First-principles data

- α-cristobalite SiO$_2$ (101) with silanol number α$_{OH}$ = 4.9 nm⁻² (single silanols), C atom (in a molecule with no bond to the surface; bonded to 3 H and C; one of 2 alike) of intact adsorbed iPrOH, adsorbate coverage of 0.61 per nm²: r2SCAN+rVV10 bond length C-H 1.09 Å, bond length C-C 1.52 Å, height above the adsorbate-free surface's top heavy atom 2.4 Å
- silicon (100) surface in the 2×1 reconstruction with one chlorine atom bonded to each dimer atom, C atom (in C3H6O2; bonded to 3 H and C) of reacted EtCOOH (inserted into a surface Si-Si bond), adsorbate coverage of 0.85 per nm²: r2SCAN+rVV10 (remark: other products may be lower) bond length C-H 1.09 Å, bond length C-C 1.53 Å, height above the adsorbate-free surface's top heavy atom 1.8 Å